LAK + Landauer transport run on bcc Mo Σ3 (111)[1-10] symmetric tilt GB with Cu at the boundary, replacing Mo, 1.45 solute atoms per nm² (remark: the same calculation in r2SCAN missed its lab check on pure metals' clean boundaries; may not be converged) finished: increase in resistance-area product over the clean boundary = 0.008 fΩ m², specific resistance = 0.815 fΩ m², average electron reflection coefficient = 48.6 %, ballistic Landauer conductance per unit area = 0.5968 ×10¹⁵ S/m²
PBEsol + Landauer transport run on Ti at the Σ5 (310)[001] symmetric tilt grain boundary in fcc Cu, substituting for Cu, 1.24 solute atoms per nm² (remark: the same calculation in r2SCAN missed its lab check on pure metals' clean boundaries; may not be converged; its magnetic state is unsure) finished: increase in resistance-area product over the clean boundary = 0.155 fΩ m², specific resistance = 0.306 fΩ m², average electron reflection coefficient = 26.0 %, ballistic Landauer conductance per unit area = 0.8499 ×10¹⁵ S/m²
PBEsol + Landauer transport run on P at the (10-11)[1-210] symmetric tilt grain boundary in hcp Ru, replacing Ru, 7.6 solute atoms per nm² (remark: the same calculation in r2SCAN missed its lab check on pure metals' clean boundaries; may not be converged) finished: increase in resistance-area product over the clean boundary = 0.372 fΩ m², specific resistance = 0.655 fΩ m², average electron reflection coefficient = 51.4 %, ballistic Landauer conductance per unit area = 0.7848 ×10¹⁵ S/m²